First-principles data

With DFT-r2SCAN, we obtain for CrHgO2 (space group No. 166) (moments alternating up-down-up-down) a density of states within about 0.4 eV of the Fermi level of 0.552 states/eV per atom, a largest spin moment on one atom of 2.466 μB and an energy relative to the parallel start of 103.8 meV per Cr atom.
Calculations on Ta7Pt6 (space group No. 166) with DFT-HSE06 yield a volume of 16.6 Å³ per atom.
Calculations on orthorhombic copper metagermanate (sheared by +4.5% between the [001] and [100] axes) with rev-vdW-DF2 yield a net moment of 0.19 μB per atom.
Calculations on Ir5Ag (space group No. 123) with MACE-MPA-0 (machine-learned potential) yield a bulk modulus of 270 GPa.
Calculations on LaY2Co4Pb2 (space group C2/m) with DFT-r2SCAN yield a net moment of 0.47 μB per atom.
With evGW0@PBEsol, we obtain for Al3B3N3SbP2 (space group P31m) (-0.75% biaxial strain in the (0001) plane) an onset of strong absorption (10 per μm) of 3.353 eV, a reflectance at 589 nm of 23.83 %, a refractive index at 589 nm of 2.906, an extinction coefficient at 589 nm of 0.070, a refractive index at 193 nm of 2.506 and an extinction coefficient at 193 nm of 1.715.
With SevenNet-0 (machine-learned potential), we obtain for Pb5Mg2Se2Te5 (space group No. 160) (+1.5% biaxial strain parallel to (0001)) an energy relative to the unstrained cell of 2.289 meV/atom and a mean in-plane stress, positive in tension of 0.772 GPa.
With PBEsol+SOC, we obtain for FeCo3 (space group No. 123) a density of states within about 0.2 eV of the Fermi level of 1.079 states/eV per atom, a largest spin moment on one atom of 2.644 μB and a largest orbital moment on one atom, in size of 0.077 μB.
Calculations on Ru5Ni2Ge4 (space group P3m1) with DFT-r2SCAN yield a volume of 13.9 Å³ per atom.
Calculations on V6Ga2C (space group No. 123) with BEEF-vdW yield an energy of formation of -0.28 eV per atom.
Calculations on ordered MnP0.25Sb0.625As0.125 (space group No. 8) with DFT-PBEsol yield an energy of formation of -0.12 eV per atom.
Calculations on thorium nitride fluoride (space group No. 166) with DFT-PBEsol yield an energy of formation of -2.89 eV per atom.
Calculations on ZnNi3S4 (space group No. 215) with DFT-r2SCAN yield a volume of 16.6 Å³ per atom.
Calculations on Fe3Cu (space group Pmm2) with BEEF-vdW yield a net moment of 1.77 μB per atom.
With PET-MAD-S 1.6+D3(BJ) (machine-learned potential), we obtain for ordered Mg0.25Hg0.5Zn0.25Te (space group No. 115) (in the unit cell of CdHg2ZnTe4) a shear modulus (Hill average) of 15.17 GPa, a Young's modulus (Hill average) of 40.48 GPa, an elastic constant C11 of 64.45 GPa, an elastic constant C12 of 21.65 GPa, an elastic constant C13 of 34.87 GPa and an elastic constant C33 of 54.53 GPa.
Calculations on C16H4Cl4N4 (space group P-1) (-0.5% biaxial strain in the (010) plane) with GW (G0W0 from HSE06) yield a computed band gap of 3.37 eV.
Calculations on Fr3KBr4 (space group No. 65) (-3% [010] uniaxial strain) with DFT-HSE06 yield a longest distance from K to its first shell of neighbours of 3.541 Å and a mean transverse strain of 0.438 %.
Calculations on CoNiV4Se8 (space group P-1) (at 15 GPa) with DFT-r2SCAN yield a volume of 15.1 Å³ per atom.
Calculations on NbWIr6 (space group P-3m1) with DFT-r2SCAN yield a computed band gap of 0.00 eV.
Calculations on Fe4Co4PtNi (space group No. 38) (under an applied pressure of 5 GPa) with DFT-PBEsol yield a longest distance from Fe to its first shell of neighbours of 2.553 Å and a change in volume of -2.329 %.
With SevenNet-0 (machine-learned potential), we obtain for Zr4Ru2NiGa (space group No. 166) a lowest optical phonon at the zone centre (negative if imaginary) of 33.27 cm⁻¹.
With DFT-PBEsol, we obtain for Y2Ni8SiGe (space group Immm) (+2% biaxial strain in the (001) plane, other dimensions held) a density of states within about 0.4 eV of the Fermi level of 0.675 states/eV per atom, an energy relative to the unstrained cell of 12.16 meV/atom and a mean in-plane stress, positive in tension of 6.943 GPa.
Calculations on Rb2Ga2PbSn (space group P4mm) with MACE-MPA-0 (machine-learned potential) yield a volume of 34.8 Å³ per atom.
With DFT-HSE06, we obtain for CuCrTe2 (space group Cm) (remark: not the ground state) a computed band gap of 0.00 eV.